DFT results

| compound | symmetry | theory | result |
|---|---|---|---|
| Ag1 Ca1 La1 S3 | P2₁/m | DFT (r2SCAN) | m_e* 0.52 m_0 |
| Hf1 In1 Rh1 Ru1 | F4̄3m | SevenNet-0 (machine-learned potential) | incompressibility 190 GPa |